formula, symmetry, functional, remark, maximum zone-center phonon frequency (no LO-TO splitting) [cm-1]
NbMoAgAl5, Pmm2, PBEsol, without LO-TO splitting, 375